r2SCAN run on Ag1 La6 Pd2 [#162] finished: magnetization M = 0.31 μB per atom
r2SCAN run on Ca1 Na1 O6 Ta1 Ti1 [#7] finished: magnetization M = 0.00 μB per atom